First-principles data

formula, system, method, remark, log10 of the rate constant of the forward reaction in s⁻¹ at 200 °C, log10 of the rate constant of the forward reaction in s⁻¹ at 300 °C, log10 of the rate constant of the forward reaction in s⁻¹ at 400 °C, log10 of the backward rate constant in site⁻¹ s⁻¹ at 300 °C and unit coverages
HCOOH* dissociation to HCO* + OH* on Rh(111) with 1.3 acac/nm² preadsorbed, "1.57 nm² cell, acac: acetylacetonate", harmonic transition-state theory on r²SCAN+rVV10//rev-vdW-DF2, "the same calculation in rev-vdW-DF2 missed its lab check on clean surfaces' barriers; the barrier may be too high, as the path starts above the reactants' lowest state; the slab's lower magnetic state isn't used", 6.7, 7.7, 8.4, 6.3